| Compound | Symmetry | Method | Result |
|---|---|---|---|
| HfTaGa | Ima2 | r²SCAN | mean Hf Bader volume 15.4 Å^3; mean Ta Bader volume 20.3 Å^3; mean Ga Bader volume 18.2 Å^3 |
| Ti₃NiPt₂Ga₂Al | Amm2 | r²SCAN | density of states at the Fermi level with spin-orbit coupling 0.24 per eV per atom |
| SrRu(BO3)2 | R-3 | r²SCAN | magnetic moment per atom 0.00 μ_B/atom |
| LaRhCuP₂ | I4̄m2 | r²SCAN | Bader partial charge averaged over La sites 1.55 e; Bader partial charge averaged over Rh sites -0.41 e; Bader partial charge averaged over Cu sites 0.25 e; Bader partial charge averaged over P sites -0.70 e |